Computed values

[r²SCAN+rVV10] CoCp(CO)2 adsorbed on hydroxylated bixbyite In2O3(111), with 3.4 bridging OH per nm², undissociated, 0.56 molecules/nm² (remark: a bond of the surface opens): shortest Co-In bond length between adsorbate and surface = 2.84 angstrom, shortest O-In bond length between adsorbate and surface = 2.25 angstrom, shortest C-O bond length between adsorbate and surface = 1.41 angstrom, largest Co-C bond length change, adsorbed minus free molecule = 0.124 angstrom, largest C-O bond length change, adsorbed minus free molecule = 0.090 angstrom, largest adsorption-induced change in C-C bond length = -0.014 angstrom